DFT results

We ran ωB97M-V//ωB97X-D3(BJ) on the gas-phase dissociative electron attachment e⁻ + InMe2(PH3) → InMe(PH3) + CH3⁻ (remark: not checked against measurements) and found that its thermochemical threshold energy at 0 K is 1.14 eV.